DFT results

## Rb2K2In2O3 (P-1)
HSE06 results
computed energy band gap: 1.34 eV

## ZnGaON (P3m1), (11-20) surface
r²SCAN results
ionisation potential (IP) with the slab's exchange-correlation functional: 6.11 eV
electron affinity (EA) from the exchange-correlation functional used for the slab: 4.40 eV

## Sc3PbO (Pm-3m)
r²SCAN results
enthalpy of formation: -1.49 eV atom⁻¹

## antifluorite dipotassium selenide, As at the Se position
r²SCAN+rVV10, against HSE06's band edges results
donor ionization energy ΔED from the conduction band edge: 2.46 eV
acceptor ionization energy ΔEA from the valence band edge: 2.18 eV
depth ΔE of the deepest defect level from the closer of Ec and Ev: 0.88 eV

## BaPtGe3 (I4mm), (112) surface
r²SCAN+rVV10 results
γ_surf: 0.97 J/m²

## TiFeSi (Ima2)
BEEF-vdW results
remark: the magnetic order is undecided
maximum atomic magnetic moment μ_max: 1.18 Bohr magnetons
magnetisation μ0M: 0.04 T
Fermi-level spin polarization magnitude: 15 %
ferromagnetic stabilization energy relative to the lowest competing magnetic order: 2 meV per magnetic atom

## barium carbodiimide (I4/mcm)
the study of doping limits (r²SCAN, against HSE06's band edges) results
p-type Fermi-level pinning energy above the valence-band maximum: 1.64 eV
depth of the n-type pinning level below the bottom of the conduction band: -0.44 eV

## AlIn3Sb4 strained by −2%
VASP (mBJ) results
spontaneous radiative recombination coefficient B: 1.03 10⁻¹⁰ cm³/s
common logarithm of the Auger coefficient for the direct ehh process: -29.09 cm⁶/s
height of the lowest side valley (X or L): 0.209 eV